Calculations on a (110) slab of PdFe<sub>4</sub>Hf<sub>5</sub> (P4/mmm) (8.7 Å thin film) with SG4 yield a density of states N(E) averaged over approximately E<sub>F</sub> ± 0.2 eV of 0.904 states/eV per atom. Calculations on a neutral missing hydrogen atom in CdK<sub>2</sub>AsH (P2<sub>1</sub>/m) (30-atom cell, chemical potentials of the pure elements) with HSE06 yield a formation energy E<sub>f</sub> of 0.76 eV.